DFT results

Task: estimate the rev-vdW-DF2//r²SCAN+rVV10 result for WCl5 adsorbed on a full inhibitor layer of acetic acid (bound by AcOH + OH* → C2H3O2* + H2O; 3.4 per nm²), less one molecule per cell, on a-SiO₂ (4.1 OH/nm²) (A = 1.45 nm² per cell) (remark: not checked against measurements; one patch of a glass that a learned potential made; the slab has a lower form).
Answer: non-dissociative adsorption energy (negative if bound) -1.09 eV

Task: estimate the optB88-vdW//r²SCAN+rVV10 result for tricarbonyl(2,3-dimethylbutadiene)ruthenium adsorbed on β-Si3N4(0001) with 6.0 OH and 6.0 NH per nm² (1.50 nm² cell) (remark: not checked against measurements; the slab has a lower form).
Answer: non-dissociative adsorption energy (negative if bound) -0.79 eV

Task: estimate the optB88-vdW//r²SCAN+rVV10 result for (cyclopentadienyl)tris(dimethylamido)hafnium adsorbed on a full inhibitor layer of 3-hexyne (bound by hexyne → C6H9* + ½ H2; 3.4 per nm²) on W (110), bare (A = 1.48 nm² per cell) (remark: not checked against measurements).
Answer: non-dissociative adsorption energy (negative if bound) -1.00 eV

Q: What does r²SCAN+rVV10 give for pinacolborane adsorbed on bare Ru(0001) (1.01 nm² cell)?
A: The non-dissociative adsorption energy (negative if bound) is -0.66 eV.

Q: What does rev-vdW-DF2//r²SCAN+rVV10 give for (2,4-dimethylpentadienyl)(ethylcyclopentadienyl)ruthenium adsorbed on bare TiN(100) (1.16 nm² cell) (remark: not checked against measurements)?
A: The non-dissociative adsorption energy (negative if bound) is -0.95 eV.

Task: estimate the rev-vdW-DF2//r²SCAN+rVV10 result for tricarbonyl(cycloheptatriene)molybdenum adsorbed on a full inhibitor layer of ethanol (bound by EtOH + OH* → C2H5O* + H2O; 5.4 per nm²) on a-Al₂O₃ (7.2 OH/nm²) (A = 1.11 nm² per cell) (remark: not checked against measurements; one patch of a glass that a learned potential made; the slab has a lower form).
Answer: non-dissociative adsorption energy (negative if bound) -0.56 eV

Q: What does rev-vdW-DF2//r²SCAN+rVV10 give for dichlorobis(cyclopentadienyl)hafnium adsorbed on bare Pt(111) (1.07 nm² cell) (remark: this method missed its lab check on desorption; a lower, reacted state exists; its electronic state is in doubt)?
A: The non-dissociative adsorption energy (negative if bound) is -1.19 eV.

Q: What does optB88-vdW//r²SCAN+rVV10 give for MoO2Br2 adsorbed on a full inhibitor layer of aniline (bound by aniline → C6H6N* + ½ H2; 2.6 per nm²), less one molecule per cell, on Mo (110), bare (A = 1.54 nm² per cell) (remark: not checked against measurements; its electronic state is in doubt)?
A: The non-dissociative adsorption energy (negative if bound) is -5.17 eV.

Task: estimate the optB88-vdW//r²SCAN+rVV10 result for benzotriazole adsorbed on a-HfO₂ (6.7 OH/nm²) (A = 1.19 nm² per cell) (remark: not checked against measurements; one patch of a glass that a learned potential made).
Answer: non-dissociative adsorption energy (negative if bound) -1.62 eV

Task: estimate the r²SCAN+rVV10 result for dichlorobis(cyclopentadienyl)hafnium adsorbed on a full inhibitor layer of aniline (bound by aniline → C6H6N* + ½ H2; 5.4 per nm²), less one molecule per cell, on Cu (111), bare (A = 1.48 nm² per cell) (remark: not checked against measurements).
Answer: non-dissociative adsorption energy (negative if bound) -0.65 eV

Task: estimate the rev-vdW-DF2//r²SCAN+rVV10 result for bis(ethylcyclopentadienyl)ruthenium adsorbed on a full inhibitor layer of butanethiol (bound by BuSH + OH* → C4H9S* + H2O; 5.6 per nm²), less one molecule per cell, on Cu₂O(100) with a bridging OH density of 5.6 nm⁻², as a model of the native oxide on Cu (A = 1.43 nm² per cell) (remark: not checked against measurements).
Answer: non-dissociative adsorption energy (negative if bound) -0.61 eV

Task: estimate the ωB97M-V//r²SCAN+rVV10 result for (2,4-dimethylpentadienyl)(ethylcyclopentadienyl)ruthenium adsorbed on a-Ta₂O₅ (4.7 OH/nm²) (A = 1.27 nm² per cell) (remark: not checked against measurements; one patch of a glass that a learned potential made; the slab has a lower form).
Answer: non-dissociative adsorption energy (negative if bound) -1.56 eV